Simulation summary

crystal & symmetry & system & theory & remark & result \\
\hline
Ca$_{3}$Ge$_{2}$As$_{4}$ & P2$_{1}$/c & P atom occupying an As lattice site, Wyckoff position 4e (0.03, 0.69, 0.22), at the chemical potential limit most favorable to the defect & r2SCAN with HSE06 band edges & - & formation energy at the VBM for charge state 0 0.03 eV \\
HgCu$_{2}$SiSe$_{3}$S & Cm & N atom occupying a Se lattice site, Wyckoff position 4b at (0.13, 0.22, 0.75), most favourable chemical potential limit for the defect & r2SCAN with HSE06 band edges & - & formation energy at the VBM for charge state 0 3.48 eV; formation energy at the VBM for charge state -1 3.53 eV \\
antimony sulfate & P2$_{1}$/c & O vacancy, Wyckoff position 4e (0.21, 0.06, 0.07), at the chemical potential limit most favorable to the defect & r2SCAN with HSE06 band edges & further charges may be stable & formation energy at the VBM for charge state +2 -2.96 eV; formation energy at the VBM for charge state +1 -0.63 eV; formation energy at the VBM for charge state 0 0.78 eV \\
strontium aluminate & P6$_{3}$ & Si atom occupying an Al lattice site, 6c site (0.02, 0.34, 0.7), most favorable growth conditions for this defect & r2SCAN with HSE06 band edges & - & formation energy at the VBM for charge state +1 -3.73 eV; formation energy at the VBM for charge state -1 7.48 eV \\
SbAs3Se6 & P21/m & F on Se's site, site 2e at 0.98 0.25 0.63, in the growth that favours it most & r2SCAN+rVV10 with HSE06 band edges & - & formation energy at the VBM for charge state +1 0.21 eV; formation energy at the VBM for charge state 0 1.11 eV; formation energy at the VBM for charge state -1 1.56 eV \\
tetragonal dysprosium niobate & - & Zr atom occupying a Dy lattice site, in the growth regime where the defect forms most readily & r2SCAN with HSE06 band edges & further charges may be stable & formation energy at the VBM for charge state +1 -3.82 eV; formation energy at the VBM for charge state 0 0.56 eV \\
MgSrP$_{3}$O$_{2}$N$_{5}$ & P2$_{1}$/c & N vacancy, Wyckoff position 4e (0.32, 0.02, 0.7), at the chemical potential limit most favorable to the defect & r2SCAN with HSE06 band edges & further charges may be stable & formation energy at the VBM for charge state +1 -0.50 eV; formation energy at the VBM for charge state 0 2.45 eV; formation energy at the VBM for charge state -1 5.60 eV; formation energy at the VBM for charge state -2 11.29 eV; formation energy at the VBM for charge state -3 17.15 eV \\
ZnMgSeS & R3m & S vacancy, in the growth regime where the defect forms most readily & r2SCAN with HSE06 band edges & further charges may be stable & formation energy at the VBM for charge state +2 -0.37 eV; formation energy at the VBM for charge state +1 1.09 eV; formation energy at the VBM for charge state 0 2.22 eV; formation energy at the VBM for charge state -1 5.38 eV; formation energy at the VBM for charge state -2 9.11 eV \\